Calculated properties

## amorphous In-Ga-O with In:Ga = 1:5, Ga atom (bonded to 4 O; 3.53 Å from the defect) at an O vacancy holding one H (charge +1; as H on metal; the missing O was bonded to 3 Ga; nearest metals Ga at 1.5 Å, Ga at 1.9 Å, Ga at 3.4 Å, Ga at 3.6 Å and Ga at 3.6 Å)
LAK on r²SCAN geometries results
remark: such values missed their lab check; a learned potential made the glass; includes a lasting rearrangement of the glass
⁷¹Ga C_Q: -23.3 MHz

## CH₃NHC* → CH₂NHC* + H* on Co/Si-terminated CoSi₂(110)
r²SCAN+rVV10//rev-vdW-DF2 results
remark: not checked against measurements
reaction energy E_rxn, non-interacting separate adsorbates: 0.14 eV

## short-circuited Rh/o-Hf₀.₅Zr₀.₅O₂/Rh heterostructure (polar Pca2_1 phase, all layers (111)-oriented), 6 cation planes thick, ordered alloy, fcc Rh strained to fit the film, abrupt single-domain model, polarization counted from cubic fluorite, with 1/2 F added for each outermost cation at its top interface, polarized away from the top interface
TASK on r²SCAN+rVV10 geometries results
remark: the same calculation in HSE06 missed its lab check
electron Schottky barrier height with polarization pointing away from the interface: 2.47 eV
electron Schottky barrier height with polarization pointing toward the interface: 2.60 eV
p-type SBH (polarization away from the interface): 2.88 eV
p-type Schottky barrier with polarisation pointing towards the interface: 2.75 eV

## reaction Ru(Me-amd)2(CO)2* → Ru(Me-amd)(CO)2* + Me-amd* on Al-terminated RuAl(100) precovered with 1.9 Me-amd per nm², 1.61 nm² cell, Me-amd: N,N'-dimethylacetamidinate
optB88-vdW//rev-vdW-DF2 results
remark: the same calculation in rev-vdW-DF2 missed its lab check on clean surfaces' barriers; DFT didn't follow the whole path
intrinsic activation energy of the surface step, from the adsorbed reactant: 0.64 eV

## amorphous In-Ga-Zn oxide (In:Ga:Zn = 5:1:6), O atom (bonded to 2 In and 2 Zn; 3.63 Å from the defect) at an O vacancy with one H 3.3 Å away (charge -1; as H on metal; the missing O was bonded to 2 In and 2 Zn; the metals nearest to the vacant site are In at 1.6 Å, Zn at 1.8 Å, Zn at 2.0 Å, Zn at 2.3 Å and Zn at 3.6 Å)
LAK on r²SCAN geometries results
remark: such values missed their lab check; a learned potential made the glass; it may ionize in a larger cell; metals trap two of the electrons, and in HSE06 such forms are almost never as stable as charge +1
¹⁷O NMR quadrupolar coupling parameter C_Q: 1.98 MHz

## freestanding (-111)-oriented monoclinic ZrO₂ (P21/c) thin film with a thickness of 6 cation layers, bare 2×1 supercell of 89 Å² with 2 La substituting for Zr and 1 O vacancy, dopants in cation layer 2 from the surface
r²SCAN on r²SCAN+rVV10 geometries results
remark: the same calculation in r2SCAN+rVV10 missed its lab check
E_seg vs. slab center (negative favors segregation): -0.168 eV per La

## reaction Ir(C2H4)2(acac)* + H* → Ir(C2H4)2* + Hacac* on Ir(211), Hacac: acetylacetone (enol), acac: acetylacetonate
harmonic transition-state theory on r²SCAN+rVV10//rev-vdW-DF2 results
remark: the same calculation in rev-vdW-DF2 missed its lab check on barriers; DFT didn't follow the whole path
log10(k_f/s⁻¹) at 200 °C, per site at unit coverages: 3.5
log10(k_f/s⁻¹) at 300 °C, per site at unit coverages: 5.2
log10(k_f/s⁻¹) at 400 °C, per site at unit coverages: 6.4
lg(k_rev/s⁻¹) at 300 °C, site-normalised, unit coverages: -9.3

## HCOOH adsorbed on the (110) face of molybdenum with an existing adlayer of 2.3 acac/nm², 1.75 nm² cell, acac: acetylacetonate
optB88-vdW//rev-vdW-DF2 results
remark: the same calculation in rev-vdW-DF2 missed its lab check on clean surfaces; the layer has a lower arrangement that the search missed; the clean surface's cell may differ in width
E_ads − E_ads(clean surface), positive if weaker: 0.49 eV

## GaAl3P4 (P-43m), Sb on Al's site, an ordered alloy
G0W0 from r²SCAN + r²SCAN relaxation energies results
remark: not converged with the cell's size; not checked against measurements
(+/2+) defect level above the top of the valence band: 1.35 eV
(0/+) defect level above the top of the valence band: 1.81 eV

## gas-phase dissociation MnCp(CO)(PF3)⁻ → MnCp(PF3)⁻ + CO
ωB97M-V//ωB97X-D3(BJ) results
remark: not checked against measurements; spin-contaminated
ΔE of dissociation at 0 K: 1.64 eV

## hexagonal CdSe, lead replacing cadmium, each chemical potential set to the energy per atom of the pure element
HSE06 hybrid DFT results
remark: not checked against measurements
ΔH_f (E_F = E_VBM + E_g/2): 1.16 eV
lowest-formation-energy charge state at midgap: 0.00 e
E_f(q = +2, E_F = E_VBM): 0.23 eV
E_f(q = +1, E_F = E_VBM): 0.49 eV
E_f(q = 0, E_F = E_VBM): 1.16 eV

## AlN, defect pair of scandium replacing aluminum and hydrogen in an interstitial position, net magnetization 0 μB (q = +1), 1 μB (q = 0), metastable geometry for q = +1
HSE06 hybrid DFT results
remark: one charge is never the lowest (negative U); one vibration describes it poorly; such values missed their lab check
Huang–Rhys factor on the q = +1 potential energy surface, starting from the q = 0 structure: 18
effective phonon energy at charge +1, +1/0 configuration coordinate: 210 meV
Huang–Rhys factor on the q = 0 potential energy surface, starting from the q = +1 structure: 27
effective phonon energy at charge 0, +1/0 configuration coordinate: 50 meV

## Sb-site-doped InSb (F-43m) with 9.0×10²⁰ S atoms per cm³ (6.25% of that sublattice), periodic dopant array, charge state q = 0, cell fixed to the undoped r2SCAN+rVV10 lattice, no SOC
LAK on r²SCAN geometries results
remark: the same calculation in HSE06 missed its lab check; the sampled k-points may miss some valleys
shift of the absorption edge to higher energy in the dopant-free host with the same number of extra electrons in jellium: 1.058 eV
optical effective mass of the undoped host with the same number of electrons added in a jellium background: 0.209 m0
unscreened plasma frequency of the undoped host with the same number of electrons in a jellium background: 2.44 eV

## aqueous oxidation of the Si-H bond of Si-H on the dimer of a nine-atom cage cut from Si(100) and capped with H (a cluster model of silicon) by H2O2 with F⁻, 3 extra explicit H2O, preassociated etchant at 1 mol/L, multistep oxidation
LC-ωPBE-D3(BJ)/SMD//B3LYP-D4 results
remark: this method missed its lab check
ΔG‡ at 25 °C (maximum rise in G from the reactants or any prior minimum): 154.8 kJ mol⁻¹
per-bond log10 TST rate (rate in s⁻¹) for 1 M preassociated etchant at T = 25 °C: -14.3

## zircon-type HfSiO₄, beryllium replacing hafnium
r2SCAN meta-GGA results
beryllium Bader net charge at a total defect charge of +2: 1.78 e
beryllium Bader net charge at a total defect charge of -2: 1.78 e

## TiN(100) surface with one N atom 4.3 Å below it replaced by Sn
rev-vdW-DF2 results
remark: this method missed its lab check on pure metals
substitution energy (Sn taken from solid α-Sn, N returned to gaseous NH3 minus 3/2 H2): 10.87 eV